Compound & Symmetry & Method & Magnetic moment [μ_B/atom] \\
\hline
Sr2(O2)F2 & C2/m & r2SCAN meta-GGA & 0.00 \\